Within PBEsol ΔSCF on r2SCAN geometries, Ti on Hf's site next to interstitial H in HfSiO4 [I41/amd] (charge +1, atom: Ti with 8 O at 1.91 to 2.33 Å, part of the defect) (remark: such values missed their lab check, which had only other elements) is found to have a core-level Ti 2p binding-energy shift (relative to Ti on Hf's site at charge 0) of 0.34 eV.